DFT results

| Formula | System | Functional | Remark | Result |
|---|---|---|---|---|
| La-doped, O-deficient tetragonal ZrO2 (P42/nmc) with La on 12.5% of cation sites and compensating vacancies on 3.12% of O sites | stress-free, one quasi-random Zr28La4O62 cell | r2SCAN+rVV10 | - | mean Bader charge on La atoms 2.14 e; mean Bader charge on Zr atoms 2.69 e; mean Bader charge on O atoms -1.35 e |
| clean Si-Co-Si trilayer-terminated CoSi2(111) | surface Co atom (bonded to 7 Si, and to C of the adsorbate; 0.3 Å below the adsorbate-free surface's top heavy atom) beside reacted Mo(CO)6 (split into C5MoO5 (on Co and Si) and CO (on Co)), coverage 0.91 per nm² | RPBE ΔSCF on r2SCAN+rVV10 geometries | its lab check passed, but had no case like this; its calibration, in a metal, may not carry over; other products may be lower | Co 2p3/2 XPS peak position on a Fermi-referenced binding-energy scale calibrated with one measured line 779.10 eV |
| hydroxylated m-HfO2(-111) with 2.3 terminal and 2.3 bridging OH groups per nm² | gain peak (mostly the symmetric C-H stretch of CH3 bonded to N; the lower in wavenumber of 2 such) in the infrared difference spectrum (after less before, reacting groups only, field normal to the surface, 20 cm-1 line width) of the step O-H* + SiMe2(NMe2)2 → O-SiMe2(NMe2)* + HNMe2, 1.3 nm² cell | r2SCAN+rVV10 | such values missed their lab check in r2SCAN+rVV10; the product may have lower forms | harmonic normal-mode frequency 2984 cm⁻¹ |
| F2 on the 2×1 reconstructed Si(100) surface terminated by one Cl per dimer atom | coverage 0.85 per nm², reacted: split into 2 × F (on Si), 1 F-F bond opened | RPBE-D3//r2SCAN+rVV10 | not checked against measurements; other products may be lower | adsorption energy of the reacted state relative to the gas-phase molecule (negative if exothermic) -5.93 eV |
| non-crystalline Si3N4 with 4.3 surface NH2 and 4.3 surface NH per square nanometer | TiBr4 adsorbed, 1.16 nm² cell | rev-vdW-DF2//r2SCAN+rVV10 | not checked against measurements; includes a surface proton's move; one patch of a glass that a learned potential made; the slab has a lower form | E_ads of the molecule (negative = bound) -1.56 eV |
| bare (111)-oriented copper surface | C atom (in CH3Cl2Si; bonded to 3 H and Si) of reacted SiMeCl3 (split into CH3Cl2Si (on Cu) and Cl (on Cu)), coverage 1.14 per nm² | PBEsol ΔSCF on r2SCAN+rVV10 geometries | its lab check passed, but had no case like this; other products may be lower | C 1s XPS peak position on a Fermi-referenced binding-energy scale calibrated with one measured line 283.85 eV |
| bare C54-TiSi2(001) | C atom (in C2H6In; bonded to 3 H and In) of reacted InMe3 (split into C2H6In (on Si and Ti) and CH3 (on Si)), coverage 0.64 per nm² | r2SCAN on r2SCAN+rVV10 geometries | the thin slab distorts; the surface is metastable, as it has a lower form; other products may be lower | net Bader charge of the carbon atom in the ground state -0.36 e; Q_Bader of C (final state, incl. core-hole charge) -1.19 e; screening electrons gained by the adsorbate with the core hole (Bader count, which overstates charge transfer) 0.70 |
| bare (111)-oriented silver surface | ordered monolayer of the carboxylic acid C5H10O2 (R-COOH → RCOO* + ½ H2, R = butyl), 3.97 molecules per nm², 2 per cell | r2SCAN+rVV10 on rev-vdW-DF2 geometries | not checked against measurements | energy of reaction per attached molecule starting from the unfunctionalised substrate and the gas (negative if downhill) -0.76 eV; substrate work function before coating 4.55 eV |